DFT results

[DFT-PBEsol] Cu₂In [Cmcm], under an applied pressure of 2 GPa: atomic volume = 14.4 A^3/atom
[DFT-PBEsol] AgHg₂BTe₄ [I-4]: bulk elastic modulus = 52 GPa
[mBEEF] LaRu2GeP [I4mm], -1% biaxial strain in the (001) plane: atomic volume = 17.3 A^3/atom
[DFT (r2SCAN)] GaAl2N3 [P63mc], at 16 GPa: lattice parameter a = 3.064 Å, lattice parameter c = 14.81 Å, crystal density = 4.569 g/cm³, mean distance to the closest neighbouring atom = 1.859 Å, shortest Al nearest-neighbour distance = 1.852 Å, longest Al bond length in the first coordination shell = 1.857 Å